Within RPBE, N diffusion along the Σ3 (112)[1-10] symmetric tilt grain boundary in fcc Rh (remark: the same calculation in r2SCAN missed its lab check) is found to have a segregation energy relative to the most stable site in bulk Rh (negative = favourable) of -0.65 eV.